[DFT-r2SCAN] La4AuN2 (Cmcm): volume = 23.8 Å³/atom
[DFT-r2SCAN] Fe5Sn (No. 65): site-resolved magnetic moment (Sn) = -0.08 μB
[DFT-r2SCAN] La2Zn3In (No. 69): net spin moment = 0.09 Bohr magnetons per atom
[r2SCAN + spin-orbit coupling] WFe4Al3 (P4/mmm): magnetocrystalline anisotropy constant = 2.46 MJ/m³, anisotropy energy E_ani = 0.39 meV per magnetic atom